DFT results

| Crystal | Method | Remark | Result |
|---|---|---|---|
| *CH$_{2}$CC + *O → *CHCC + *OH on Rh(211) | harmonic transition-state theory on rev-vdW-DF2 | this method missed its lab check on barriers | log10 of the forward rate coefficient in s⁻¹ per surface site at 200 °C, for unit coverages of the reactants 1.1; log10 of the forward rate coefficient in s⁻¹ per surface site at 300 °C, for unit coverages of the reactants 3.2; log10 of the forward rate coefficient in s⁻¹ per surface site at 400 °C, for unit coverages of the reactants 4.6; log10 k$_{b}$ (s⁻¹ per site, unit coverages) at 300 °C 4.1 |
| dissociation of adsorbed CHOH into adsorbed HCO and H on Mo(110) | harmonic transition-state theory on r²SCAN+rVV10//rev-vdW-DF2 | the same calculation in rev-vdW-DF2 missed its lab check on barriers | log10 k$_{fwd}$ (s⁻¹) at 200 °C 8.0; log10 k$_{fwd}$ (s⁻¹) at 300 °C 9.0; log10 k$_{fwd}$ (s⁻¹) at 400 °C 9.7; log10 k$_{b}$ (s⁻¹ per site, unit coverages) at 300 °C -5.7 |